AcZr2N3 (Immm, orthorhombic) / DFT-r2SCAN / calculated band gap 0.0 eV
scheelite-type ZrSiO4, (103) surface plane / DFT-r2SCAN / surface energy 1.4 J m-2
NiZr2Te4 (C2/m, monoclinic), no spin / DFT-r2SCAN / cell volume per atom 26 A^3/atom
Li3V4O12 (P-1), (001) surface / r2SCAN+rVV10 (remark: a learned potential puts a cut that couldn't be used 0.11 J/m² lower) / E_vac − E_VBM (semilocal DFT) 5.32 eV / electron affinity (semilocal DFT) 4.05 eV
VNiPt (Ama2, orthorhombic) / DFT-r2SCAN / largest atomic magnetic moment 0.74 μB / Js 0.00 T / absolute spin polarisation at the Fermi level 0.00 % / energy by which FM order is favored over the best competing order -14 meV per magnetic atom
PaGe (P63/mmc, hexagonal) / DFT-r2SCAN / theoretical density 9.88 g/cm3 / energy above the convex hull of competing phases 169 meV/atom / E_coh 5.50 eV atom⁻¹ / DOS(EF) 1.18 per eV per atom
BaTaN2 (P4/nmm, tetragonal), (001) surface plane / PET-MAD / machine learning force field (MLFF) energy of nondissociative NH3 adsorption at MLFF-relaxed geometries -0.70 eV
Zr2IrAl3 (R-3m, rhombohedral), (21-31) surface plane / DFT-r2SCAN / E_vac − EF 3.8 eV
TaO (P-62m, hexagonal), (11-21) surface plane / DFT-r2SCAN / surface energy 0.1 J m-2
Ni8OSe15 (P1) / HSEsol / largest atomic magnetic moment 1.45 μB / Js 0.00 T
RbClO4 (P63mc), (10-10) surface / r2SCAN+rVV10 (remark: the crystal distorts in a learned potential) / E_vac − E_VBM (semilocal DFT) 7.71 eV / electron affinity (semilocal DFT) 1.17 eV
SrAlTaO5 (C2/c, monoclinic) / DFT-HSE06 / magnetic moment per atom 0.0 μB per atom
ZnSi7AsP (R3m, rhombohedral) / r2SCAN+rVV10 / heat of formation -0.1 eV atom⁻¹
CdCl2·H2O (P-1, triclinic) / HSE06+D3 / heat of formation -1.2 eV atom⁻¹ [observed: CdCl2(H2O) (Pnma): formation enthalpy = -164.13 kcal/mol (298 K)]
MgAl2SnN4 (I-4, tetragonal), (110) surface plane / DFT-r2SCAN (remark: may be polar) / surface energy 2.3 J m-2
CaO2 (I4/mcm, tetragonal), (213) surface plane / r2SCAN+rVV10 / surface energy 1.1 J m-2
Ba5Sr2O5(O2)2 (P-1, triclinic), (12-1) surface plane / DFT-r2SCAN (remark: with the H2O split) / ΔE_ads of H2O -1.74 eV
Al2SnO4 (Ama2, orthorhombic) / r2SCANh / cell volume per atom 14 A^3/atom
Si7C3O2N4 (Cmc21, orthorhombic) / DFT-r2SCAN / calculated band gap 4.5 eV
FeCoSb (F-43m, cubic) / DFT-r2SCAN / cell volume per atom 16 A^3/atom
MgIn2SnN4 (Pc) / DD-r2SCANH with spin-orbit coupling / smallest vertical gap relative to the band gap Eg, both from DD-r2SCANH 0.00 eV
Cd2I3Br (Cmc21, orthorhombic), (010) surface plane / DFT-r2SCAN / ionization energy 6.9 eV
SmNiSb2 (P4/nmm) / DFT-r2SCAN / theoretical density 8.16 g/cm3 / energy above the convex hull of competing phases 50 meV/atom / DOS(EF) 0.59 per eV per atom
AcTh2NbO8 (I-42m, tetragonal) / DFT-HSE06 / calculated minimum vertical gap between the valence and conduction bands 5.42 eV
CaBePF (R-3m, rhombohedral) / DFT-r2SCAN / cell volume per atom 15 A^3/atom
MgCoSi (P4/nmm, tetragonal) / DFT-r2SCAN / shear modulus 66 GPa / E 166 GPa
La(SH)2Cl (P21/m, monoclinic) / DFT-HSE06 / calculated band gap 3.7 eV
Zr2CrAl3 (R-3m, rhombohedral), (11-23) surface plane / DFT-r2SCAN / E_vac − EF 4.0 eV
C11b WSi2 / DFT-r2SCAN / bulk elastic modulus 235 GPa [observed: bulk modulus = 222 GPa]
CaPbV2O8 (C2/m, monoclinic) / r2SCAN+U / heat of formation -2.3 eV atom⁻¹
BiCoS (P213, cubic) / DFT-HSE06 / calculated minimum vertical gap between the valence and conduction bands 1.08 eV
Rb11Cu4Nb5Te20 (P1) / r2SCAN+rVV10 / bulk elastic modulus 16 GPa